First-principles data

At the PBE level, Ti2SiGe in C2/m (+2% biaxial strain in the (001) plane, other dimensions held) shows a density of states within about 0.2 eV of the Fermi level of 0.608 states/eV per atom, an energy relative to the unstrained cell of 10.86 meV/atom and a mean in-plane stress, positive in tension of 5.264 GPa.

According to r2SCAN, SrTl in Pm-3m has a density of states within about 0.2 eV of the Fermi level of 0.548 states/eV per atom and a mean Fermi velocity of 8.401 10⁵ m/s.

At the r2SCAN level, BeHgF3 in Pm-3m shows a density of states within about 0.2 eV of the Fermi level of 0.349 states/eV per atom.

According to AM05, TaWCo6 in P-6m2 (under biaxial strain of +1.5% in the (11-20) plane) has a density of states within about 0.2 eV of the Fermi level of 1.014 states/eV per atom.

According to PW91, ZrTaPtZn in P4mm has a density of states within about 0.2 eV of the Fermi level of 0.951 states/eV per atom and a mean Fermi velocity of 3.703 10⁵ m/s.

According to LDA, D022 TiAl3 in I4/mmm (at 6 GPa) has a density of states within about 0.2 eV of the Fermi level of 0.410 states/eV per atom and a mean Fermi velocity of 4.732 10⁵ m/s.

At the optB88-vdW level, ordered Ta0.5Nb0.5C in P-6m2 shows a density of states within about 0.2 eV of the Fermi level of 0.444 states/eV per atom and a mean Fermi velocity of 5.934 10⁵ m/s.

According to PBEsol, Si2CGe in Pmn2_1 (under biaxial strain of +0.75% in the (001) plane) has a density of states within about 0.2 eV of the Fermi level of 0.175 states/eV per atom, an energy relative to the unstrained cell of 1.387 meV/atom and a mean in-plane stress, positive in tension of 2.281 GPa.

According to MS2, Rb2TeBrF6 in Fm-3m (on the lattice of Cs2TeBrF6) has a density of states within about 0.2 eV of the Fermi level of 0.403 states/eV per atom.

According to PBEsol, Ag2Cu3AuSn2 in Pm has a density of states within about 0.2 eV of the Fermi level of 0.272 states/eV per atom.

At the rev-vdW-DF2 level, Ge2Ga2Te5 in P-3m1 (under biaxial strain of -0.8% in the (0001) plane) (remark: doubtful) shows a density of states within about 0.2 eV of the Fermi level of 0.404 states/eV per atom and an energy relative to the unstrained cell of 0.899 meV/atom.

At the PBE level, GeSiCSn in Pmm2 shows a density of states within about 0.2 eV of the Fermi level of 0.285 states/eV per atom and a mean Fermi velocity of 7.952 10⁵ m/s.

According to r2SCAN, Bi2RuFeO6 in R3 (remark: doubtful: the average over energy may be far from the value at the Fermi level itself, and can even change the other way) has a density of states within about 0.2 eV of the Fermi level of 0.591 states/eV per atom.

At the PBE+D3(BJ) level, ordered SrGa1.5Al2.5 in P2 (at 1 GPa) shows a density of states within about 0.2 eV of the Fermi level of 0.224 states/eV per atom.

According to r2SCAN, Pd3Te in Fm-3m has a density of states within about 0.2 eV of the Fermi level of 0.431 states/eV per atom and a mean Fermi velocity of 7.142 10⁵ m/s.

At the PBEsol level, Lu2Sc2Ge3 in P-6m2 (at 6 GPa) shows a density of states within about 0.2 eV of the Fermi level of 0.809 states/eV per atom.

According to PBE, Fe2Co5Pt3 in P3m1 has a density of states within about 0.2 eV of the Fermi level of 1.107 states/eV per atom, a spin polarisation near the Fermi level of -58.64 % and a largest spin moment on one atom of 2.633 μB.

At the RPBE level, a sheet of PbSTe shows a density of states within about 0.2 eV of the Fermi level of 1.034 states/eV per atom.

According to PBEsol, HfVO4 in P4/mmm has a density of states within about 0.2 eV of the Fermi level of 0.386 states/eV per atom, a spin polarisation near the Fermi level of 100 % and a largest spin moment on one atom of 1.078 μB.

At the PBE level, PtCu2Al in C2/m (-1% axial strain in the [100] direction) shows a density of states within about 0.2 eV of the Fermi level of 0.306 states/eV per atom, a mean Fermi velocity of 8.288 10⁵ m/s, an energy relative to the unstrained cell of 0.492 meV/atom and a uniaxial stress, positive in tension of -1.144 GPa.

According to r²SCAN+D3(BJ)-ATM, Zr2Pd3AlCl2 in I-4m2 (at 1.5 GPa) has a density of states within about 0.2 eV of the Fermi level of 0.466 states/eV per atom.

According to PBE, EuCd2Sb2 in P-3m1 (at 6 GPa) (remark: doubtful) has a density of states within about 0.2 eV of the Fermi level of 0.238 states/eV per atom and a spin polarisation near the Fermi level of 78.42 %.

At the PBE+D3(BJ) level, NbSnSe2Te2 in P2/m (-1.5% biaxial strain in the (001) plane) shows a density of states within about 0.2 eV of the Fermi level of 0.428 states/eV per atom, an energy relative to the unstrained cell of 3.306 meV/atom and a mean in-plane stress, positive in tension of -1.284 GPa.

At the r²SCAN+rVV10 level, Pb2SrIrO6 in Fm-3m (at 12 GPa) shows a density of states within about 0.2 eV of the Fermi level of 0.534 states/eV per atom.

According to PBE, Fe2NCl in P3m1 has a density of states within about 0.2 eV of the Fermi level of 0.672 states/eV per atom, a mean Fermi velocity of 2.304 10⁵ m/s, a spin polarisation near the Fermi level of -3.11 % and a largest spin moment on one atom of 2.715 μB.

According to LDA, layered perovskite Sr2RuO4 (+2% axial strain in the [100] direction) has a density of states within about 0.2 eV of the Fermi level of 0.517 states/eV per atom and a largest spin moment on one atom of 0.001 μB.

According to LDA, AgSbPCl in Amm2 (at 1.5 GPa) has a density of states within about 0.2 eV of the Fermi level of 0.194 states/eV per atom.

At the PBEsol level, Ti2MoNiSi4 in Pm shows a density of states within about 0.2 eV of the Fermi level of 0.388 states/eV per atom.

According to PBEsol, Co2C in Pnnm (applied [001]–[010] shear of +3%) has a density of states within about 0.2 eV of the Fermi level of 0.942 states/eV per atom, an energy relative to the unstrained cell of 2.649 meV/atom and a shear stress of 3.172 GPa.

According to LDA, WC-type NbN (under biaxial strain of +1% in the (0001) plane) has a density of states within about 0.2 eV of the Fermi level of 0.131 states/eV per atom, an energy relative to the unstrained cell of 5.143 meV/atom and a mean in-plane stress, positive in tension of 7.686 GPa.

At the LDA (VWN) level, ordered Si0.5Ge0.5 in I-4m2 shows a density of states within about 0.2 eV of the Fermi level of 0.377 states/eV per atom and a mean Fermi velocity of 13.03 10⁵ m/s.

According to PBEsol, half-Heusler NbCoSb in F-43m (+2.4% biaxial strain in the (001) plane, other dimensions held) (remark: doubtful: the average over energy may be far from the value at the Fermi level itself, and can even change the other way) has a density of states within about 0.2 eV of the Fermi level of 1.639 states/eV per atom.